{"compound": "HfGeO4", "space_group": "P4/nbm", "method": "r2SCAN+D3(BJ)-ATM", "formation energy per atom [eV per atom]": -2.82}
{"compound": "(010) monoclinic AuTe2Cl surface", "space_group": "Cm", "system": "t_film = 4.0 Å", "method": "HSE06", "remark": "doubtful", "calculated min. direct gap [eV]": 0.923}
{"compound": "ilmenite SnTiO3", "system": "nanosheet, 2 ML", "method": "HISS", "electron affinity (EA) [eV]": 2.89}
{"compound": "tetragonal Cu5Al2Si", "space_group": "I4/mmm", "method": "PBEsol", "incompressibility [GPa]": 142}
{"compound": "half-Heusler ZrPdGe", "space_group": "F-43m", "system": "(110) surface, 10.8 Å film", "method": "HSE06", "electron affinity (EA) [eV]": 3.84}
{"compound": "(110) L21 HfPd2Sn surface", "system": "t_film = 6.9 Å", "method": "HISS", "remark": "doubtful: it includes the strain energy of another functional's geometry", "γ_surf [J/m^2]": 1.55}
{"compound": "orthorhombic Nb2Tl5S4Cl9", "space_group": "Immm", "system": "mercury substituting for thallium (6-fold site), 1 out of 10", "method": "TM", "remark": "doubtful: it includes the strain energy of another functional's geometry", "substitution energy E_sub [eV]": 1.94}
{"compound": "Sc2ZnAl2", "space_group": "P4/mbm", "method": "HSE06", "remark": "doubtful", "mean density of states in a window of roughly ±0.2 eV centred on E_F [states/eV per atom]": 0.278}
{"compound": "rhombohedral V3Cr2Al2", "space_group": "R-3m", "method": "r²SCAN", "remark": "doubtful", "formation energy per atom [eV per atom]": -0.18}
{"compound": "tetragonal Sc2CoNiGa10", "space_group": "P4/mmm", "system": "neutral missing gallium atom (next to 7 Ga, 2 Ni and 2 Sc), simulation box of 28 atoms", "method": "HSE06", "mean density of states in a window of roughly ±0.4 eV centred on E_F [states/eV per atom]": 0.262}
{"compound": "tetragonal La12Y3Sc", "space_group": "P4/mmm", "system": "neutral missing lanthanum atom (site 3 of 5), 32-atom host supercell, chemical potentials taken from the elemental phases", "method": "SG4", "remark": "doubtful: it includes the strain energy of another functional's geometry", "defect formation energy [eV]": 2.03}
{"compound": "HfW3Mo4N8", "space_group": "Pm", "system": "C substituting for N (site 5 of 8), 12.5% C", "method": "SCAN", "mean density of states in a window of roughly ±0.4 eV centred on E_F [states/eV per atom]": 0.354}
{"compound": "(110) orthorhombic AgCu2GaS4 surface", "space_group": "Pmn21", "system": "t_film = 9.7 Å", "method": "GAM", "E_vac − E_F [eV]": 5.83}
{"compound": "orthorhombic CrWTiHf2N5", "space_group": "Imm2", "method": "r²SCAN", "remark": "doubtful", "ρ_calc [g cm⁻³]": 11.34, "mean nearest-neighbour (NN) spacing [Å]": 2.139, "unit-cell edge length a [Å]": 3.106, "unit-cell edge length b [Å]": 4.372, "cell length c [Å]": 15.34, "mean nearest-neighbour (NN) distance of chromium for a coordination number of 6 [Å]": 2.127}
{"compound": "orthorhombic Nb2WSi6", "space_group": "C222", "system": "aluminum substituting for silicon (next to 2 Nb, 9 Si and 3 W), with 4.17% aluminum", "method": "HSE06", "mean density of states in a window of roughly ±0.4 eV centred on E_F [states/eV per atom]": 0.233}
{"compound": "(010) monoclinic Ba3NF3 surface", "space_group": "P21/m", "system": "t_film = 8.0 Å", "method": "HISS", "electron affinity (EA) [eV]": 0.93}
{"compound": "trigonal Ba3MnSb2O9", "space_group": "P-3m1", "system": "molybdenum substituting for antimony, 1 out of 4", "method": "HSEsol", "remark": "doubtful: the run may have ended in a false, metastable or unconverged electronic or spin state", "net spin magnetic moment per cell [μB]": 9.124}
{"compound": "TiPdAl", "space_group": "P63/mmc", "system": "(10-10) surface, 7.7 Å film", "method": "MACE-MPA-0 (machine-learned potential)", "γ_surf [J/m^2]": 1.76}
{"compound": "W3Mo5", "space_group": "P4mm", "system": "neutral W-on-Mo antisite (site 1 of 4), 32-atom cell", "method": "r²SCAN", "mean density of states in a window of roughly ±0.4 eV centred on E_F [states/eV per atom]": 0.540}
{"compound": "rhombohedral KLiNb2O6", "space_group": "R3", "method": "mBEEF", "remark": "doubtful", "harmonic mean of the directional hole effective masses [m_0]": 1.712}
{"compound": "tetragonal Zr4RhCo", "space_group": "I422", "system": "scandium substituting for zirconium, 1 out of 16", "method": "HSE06", "substitution energy E_sub [eV]": -0.07}
{"compound": "tetragonal FeSi2", "system": "vanadium substituting for silicon, 1 out of 16", "method": "HSE06", "substitution energy E_sub [eV]": 1.15}
{"compound": "RuCuO4", "space_group": "P21/c", "method": "PBEsol", "mean density of states in a window of roughly ±0.4 eV centred on E_F [states/eV per atom]": 0.654, "Hill-averaged shear modulus G_H [GPa]": 73.69, "modulus of elasticity (Hill average) [GPa]": 194.5, "ν_VRH": 0.320, "aggregate compressional wave velocity V_P [km s⁻¹]": 6.628, "v_t (polycrystal) [km s⁻¹]": 3.414}
{"compound": "(0001) trigonal In2Sn7 surface", "space_group": "P-31m", "system": "t_film = 8.6 Å", "method": "PBEsol", "E_vac − E_F [eV]": 3.88}